Simulation summary

Calculations on an H atom (neighbours Ga at 1.61 Å (which has 3 O), Zn at 1.74 Å (3 O); nearest O at 2.71 and 2.78 Å) at an O vacancy holding one H (charge -1; as H on metal; the missing O was bonded to 2 Ga and 1 Zn; nearest metals Zn at 1.7 Å, Ga at 1.7 Å, Ga at 2.9 Å, Ga at 3.5 Å and In at 3.8 Å) in amorphous InGaZnO4 with a low mass density of 4.75 g cm⁻³ with LAK on r²SCAN geometries (remark: such values missed their lab check, which had only other elements; a learned potential made the glass; metals trap two of the electrons, and in HSE06 such forms are almost never as stable as charge +1) yield a ²H QCC (C_Q) of 0.083 MHz and an electric-field-gradient (EFG) asymmetry η of 0.24.